In₅BP₆ in C2/m, #12; PBEsol; mean distance from the B site to its 6 nearest neighbours 2.348 Å